Computed values

With r2SCAN on HSE06 geometries, we obtain for the Be–vacancy pair in diamond (C) (charge -1, spin 1/2, about Cs symmetry, nucleus: C with 3 C at 1.50 to 1.51 Å, with the most spin) (remark: in a test radical the isotropic part was over 25% off the all-electron value) an isotropic ¹³C hyperfine coupling a of 255 MHz and an axial ¹³C hyperfine coupling b (A∥ = a + 2b) of 59.2 MHz.

With PBEsol on HSE06 geometries, we obtain for Ni on Si's site in 3C-SiC [F-43m] (3C polytype, charge -1, spin 3/2, about Td symmetry, nucleus: C with 3 Si at 1.85 Å and 1 Ni at 1.98 Å, 1.98 Å from the atom with the most spin, mean of 4 alike) an isotropic ¹³C hyperfine coupling a of 9.62 MHz, an axial ¹³C hyperfine coupling b (A∥ = a + 2b) of 6.11 MHz and a net spin on the atom (in its Voronoi cell) of 0.234 electrons.